{"formula": "NbWMo2", "sg": "Immm", "case": "(010) surface, 9.0 Å film", "xc": "vdW-DF3-opt2", "remark": "doubtful: it includes the strain energy of another functional's geometry", "surface energy σ [J m⁻²]": 3.08}
{"formula": "(100)-oriented ZrSnO4 surface", "sg": "I-4m2, no. 119", "case": "7.9 Å slab", "xc": "LDA", "remark": "doubtful: it includes the strain energy of another functional's geometry", "surface energy σ [J m⁻²]": 1.22}
{"formula": "Y3ScAl4", "sg": "P4/mmm", "case": "(110) surface, 7.4 Å film", "xc": "AM05", "remark": "doubtful: it includes the strain energy of another functional's geometry", "surface energy σ [J m⁻²]": 1.39}
{"formula": "(11-20)-oriented YCu3P2 surface", "sg": "P-3m1, no. 164", "case": "7.9 Å slab", "xc": "LDA", "remark": "doubtful: it includes the strain energy of another functional's geometry", "surface energy σ [J m⁻²]": 1.19}
{"formula": "(110)-oriented SnCoGe surface", "sg": "F-43m, no. 216", "case": "14.5 Å slab", "xc": "optB88-vdW", "remark": "doubtful: it includes the strain energy of another functional's geometry", "surface energy σ [J m⁻²]": 0.95}
{"formula": "(100)-oriented ordered Si1.5Ge0.5C surface", "sg": "Pmn2_1, no. 31", "case": "9.3 Å slab", "xc": "PBEsol", "surface energy σ [J m⁻²]": 1.75}
{"formula": "(010)-oriented KHO surface", "sg": "P2_1/c, no. 14", "case": "9.8 Å slab", "xc": "MACE-MPA-0+D3(BJ) (machine-learned potential)", "surface energy σ [J m⁻²]": 0.48}
{"formula": "(11-20)-oriented CaHSBr surface", "sg": "P6_3mc, no. 186", "case": "8.7 Å slab", "xc": "PBEsol", "surface energy σ [J m⁻²]": 0.32}
{"formula": "(100)-oriented ordered K0.2Na0.8I surface", "sg": "I4/mmm, no. 139", "case": "9.3 Å slab", "xc": "PET-MAD-S 1.6+D3(BJ) (machine-learned potential)", "surface energy σ [J m⁻²]": 0.28}
{"formula": "(010)-oriented FePt3Ga surface", "sg": "C2/c, no. 15", "case": "21.7 Å slab", "xc": "HSE06", "remark": "doubtful: it includes the strain energy of another functional's geometry", "surface energy σ [J m⁻²]": 1.91}
{"formula": "(010)-oriented IrAg2Zn8 surface", "sg": "Immm, no. 71", "case": "10.1 Å slab", "xc": "HISS", "remark": "doubtful: it includes the strain energy of another functional's geometry", "surface energy σ [J m⁻²]": 1.13}
{"formula": "(010)-oriented Ba2Ir2BGe2 surface", "sg": "C2/m, no. 12", "case": "6.4 Å slab", "xc": "PET-OMAD-S (machine-learned potential)", "surface energy σ [J m⁻²]": 1.14}
{"formula": "Sr3SSe2", "sg": "P-3m1", "case": "(11-20) surface, 8.7 Å film", "xc": "HISS", "remark": "doubtful: it includes the strain energy of another functional's geometry", "surface energy σ [J m⁻²]": 0.81}
{"formula": "(110)-oriented Ag2ZnF5 surface", "sg": "Cmcm, no. 63", "case": "8.0 Å slab", "xc": "PBEsol", "surface energy σ [J m⁻²]": 0.21}
{"formula": "(110)-oriented RhAl4Ge surface", "sg": "I4_1/amd, no. 141", "case": "4.2 Å slab", "xc": "PBEsol", "surface energy σ [J m⁻²]": 1.31}
{"formula": "(11-20)-oriented Ba2YS3 surface", "sg": "P-3m1, no. 164", "case": "12.5 Å slab", "xc": "HSE06", "remark": "doubtful: it includes the strain energy of another functional's geometry", "surface energy σ [J m⁻²]": 0.73}